[AM05] SnGeSi3 [#160] (remark: doubtful: it includes the strain energy of another functional's geometry): ΔHf = 0.10 eV atom⁻¹
[optB88-vdW] In3As2 [#166]: ΔHf = -0.08 eV atom⁻¹
[r2SCAN+D3(BJ)-ATM] La2Ba2O2Se2S [#12] (remark: doubtful: it includes the strain energy of another functional's geometry): ΔHf = -2.86 eV atom⁻¹
[PET-OMat-S (machine-learned potential)] ZnMoTi2 [#225]: ΔHf = -0.15 eV atom⁻¹
[SCAN] B3N2Sb [#156] (remark: doubtful: it includes the strain energy of another functional's geometry): ΔHf = 0.05 eV atom⁻¹
[PET-OMAD-S (machine-learned potential)] Zn2PtZr [#216]: ΔHf = -0.61 eV atom⁻¹
[DFT (LDA)] Ni2PtW [#119]: ΔHf = -0.23 eV atom⁻¹
[hybrid DFT (HSE06)] CuCdY [#107]: ΔHf = -0.20 eV atom⁻¹
[DFT-PBEsol] LuSrBaAsO6 [#216]: ΔHf = -2.72 eV atom⁻¹
[DFT-PBEsol] ScPd4CuGa2 [P4/mmm]: ΔHf = -0.67 eV atom⁻¹
[DFT (r2SCAN)] Ru3Zr2GeSi3 [#38]: ΔHf = -0.58 eV atom⁻¹
[MACE-MPA-0 (machine-learned potential)] Na2KRbSeS [#44]: ΔHf = -1.09 eV atom⁻¹
[DFT-PBEsol] Ni2PtPdGe2 [#99]: ΔHf = -0.47 eV atom⁻¹
[DFT (r2SCAN)] CuAs [P-3m1]: ΔHf = 0.11 eV atom⁻¹
[PBEsol+D3(BJ)] Ba2In2O5 [I-42m] (remark: doubtful: it includes the strain energy of another functional's geometry): ΔHf = -2.17 eV atom⁻¹
[MACE-MPA-0 (machine-learned potential)] Cu2SrSiS4 [#121] (remark: doubtful: it relaxed to a cell whose proportions differ from the given one's by over 8%): ΔHf = -0.88 eV atom⁻¹
[DFT (r2SCAN)] Pb2TeCl2 [P-3m1]: ΔHf = -0.99 eV atom⁻¹
[PBEsol+D3(BJ)] SnCd4Te5 [#160]: ΔHf = -0.18 eV atom⁻¹
[vdW-DF3-opt2] Mo2Nb2TiN5 [#156] (remark: doubtful: it includes the strain energy of another functional's geometry): ΔHf = -1.13 eV atom⁻¹
[hybrid DFT (HSE06)] Nb2FeMn [Fm-3m] (remark: doubtful): ΔHf = 0.22 eV atom⁻¹
[SevenNet-l3i5+D3(BJ) (machine-learned potential)] AuKO2 [#12]: ΔHf = -0.81 eV atom⁻¹
[DFT (r2SCAN)] CaSr3Cl8 [#221]: ΔHf = -2.79 eV atom⁻¹
[DFT (r2SCAN)] SrSc2ZrO6 [P-3m1]: ΔHf = -3.56 eV atom⁻¹
[hybrid DFT (HSE06)] CaPd3B [P4mm]: ΔHf = -0.66 eV atom⁻¹